Formula	Space group	Theory	Phosphorus K-edge XANES linear dichroic signal [Mb]	Energy of the first P K-edge peak below the conduction band minimum (BSE) [eV]
PF3	R3m	BSE on r2SCAN	0.61	7.6